Simulation summary

Calculations on Ti2NiZn3 (space group No. 191) with r²SCAN yield a real part of the dielectric function at 633 nm of -4.0 and a dielectric loss factor ε″ at 633 nm wavelength of 22.

Calculations on SrCoP (space group P4/nmm) with r²SCAN+rVV10 yield a real part of the dielectric function at 633 nm of -1.6 and a dielectric loss factor ε″ at 633 nm wavelength of 9.4.

With r²SCAN, we obtain for MgPdCuAg (space group No. 216) a real part of the dielectric function at 633 nm of -9.6 and a dielectric loss factor ε″ at 633 nm wavelength of 6.5.

With r²SCAN, we obtain for AuZn2 (space group No. 62) a real part of the dielectric function at 633 nm of -14 and a dielectric loss factor ε″ at 633 nm wavelength of 15.

Calculations on MoNiB (space group No. 62) with r²SCAN yield a real part of the dielectric function at 633 nm of 6.6 and a dielectric loss factor ε″ at 633 nm wavelength of 31.

With r²SCAN, we obtain for ScAu2Al (space group No. 194) a real part of the dielectric function at 633 nm of 2.5 and a dielectric loss factor ε″ at 633 nm wavelength of 13.

Calculations on Ca2Ni3Ge (space group P63/mmc) with r²SCAN yield a real part of the dielectric function at 633 nm of -6.0 and a dielectric loss factor ε″ at 633 nm wavelength of 14.

With r²SCAN, we obtain for Au6AlSn (space group C2/m) a real part of the dielectric function at 633 nm of -16 and a dielectric loss factor ε″ at 633 nm wavelength of 19.

Calculations on MgZn4Ga2 (space group No. 2) with r²SCAN yield a real part of the dielectric function at 633 nm of -29 and a dielectric loss factor ε″ at 633 nm wavelength of 38.

With r²SCAN, we obtain for CaPd2P2 (space group No. 123) a real part of the dielectric function at 633 nm of -0.10 and a dielectric loss factor ε″ at 633 nm wavelength of 10.

With r²SCAN, we obtain for YCoGe3 (space group I4mm) a real part of the dielectric function at 633 nm of 1.5 and a dielectric loss factor ε″ at 633 nm wavelength of 28.

Calculations on Zr3CBi (space group No. 65) with r²SCAN yield a real part of the dielectric function at 633 nm of 2.0 and a dielectric loss factor ε″ at 633 nm wavelength of 16.

With r²SCAN+rVV10, we obtain for Bi2InSe4 (space group No. 166) a real part of the dielectric function at 633 nm of 8.9 and a dielectric loss factor ε″ at 633 nm wavelength of 14.

With r²SCAN, we obtain for YScMg (space group No. 63) a real part of the dielectric function at 633 nm of -2.4 and a dielectric loss factor ε″ at 633 nm wavelength of 21.

With r²SCAN, we obtain for RuAl2 (space group No. 139) a real part of the dielectric function at 633 nm of 22 and a dielectric loss factor ε″ at 633 nm wavelength of 8.2.

With r²SCAN, we obtain for Mg2Pd5InSi2 (space group P4/mbm) a real part of the dielectric function at 633 nm of -3.1 and a dielectric loss factor ε″ at 633 nm wavelength of 12.